{"formula": "gas-phase proton-transfer reaction Sn(CH3)(NH2)3 + NH3 → Sn(NH2)4 + CH4", "xc": "ωB97X-D3(BJ)", "first reactant's reacting Sn–C bond length [angstrom]": 2.12, "Mayer bond order of the reacting Sn-C bond in the first reactant": 1.05, "Hirshfeld partial charge on the Sn atom of the first reactant [e]": 0.64, "H–N bond length (reacting bond, second reactant) [angstrom]": 1.01, "Mayer bond index for the H-N bond that reacts in the second reactant": 1.00}
{"formula": "the gas-phase ligand exchange SnH2(CH3)2 + BH3 → SnH3(CH3) + BH2CH3", "xc": "ωB97X-D3(BJ)", "first reactant's reacting Sn–C bond length [angstrom]": 2.13, "Mayer bond order of the reacting Sn-C bond in the first reactant": 1.03, "Hirshfeld partial charge on the Sn atom of the first reactant [e]": 0.43, "B–H bond length (reacting bond, second reactant) [angstrom]": 1.20, "Mayer bond index for the B-H bond that reacts in the second reactant": 0.98, "boron partial charge in reactant 2 (Hirshfeld scheme) [e]": 0.18}